Within PBEsol, MgCN2 (space group R-3m, no. 166) ([0001] axis strained uniaxially by -2%) is found to have an electron effective mass of 0.96 electron masses.

ordered Mo0.25W0.75S2 (space group Imm2, no. 44) ([100] axis strained uniaxially by -1%) was studied in GFN1-xTB (tight binding), where its electron effective mass equals 0.80 electron masses.